TlGaF₆ (R-3), at the lattice parameters of InGaF₆
functional: DFT (r2SCAN)
isotropic shear modulus μ (Hill approximation): 25.77 GPa
Young's modulus (Voigt–Reuss–Hill average): 64.32 GPa
C11: 69.87 GPa
C12: 9.37 GPa
C13: 40.67 GPa

Cs2TeI6 (Fm-3m)
functional: CHGNet 0.3.0 (machine-learned potential)
isotropic shear modulus μ (Hill approximation): 2.02 GPa
Young's modulus (Voigt–Reuss–Hill average): 5.73 GPa
C11: 13.78 GPa
C12: 10.15 GPa
C44: 2.18 GPa
polycrystalline Poisson's ratio ν (Hill average): 0.416

NbMnIrAl (F-43m)
functional: hybrid DFT (HSE06)
isotropic shear modulus μ (Hill approximation): 148.7 GPa
Young's modulus (Voigt–Reuss–Hill average): 371.1 GPa
C11: 423.2 GPa
C12: 156.6 GPa
C44: 159.9 GPa
polycrystalline Poisson's ratio ν (Hill average): 0.248

In5Ga2As7 (R3m)
functional: SG4
isotropic shear modulus μ (Hill approximation): 27.32 GPa
Young's modulus (Voigt–Reuss–Hill average): 70.98 GPa
C11: 99.19 GPa
C12: 40.46 GPa
C13: 34.91 GPa
C33: 111.1 GPa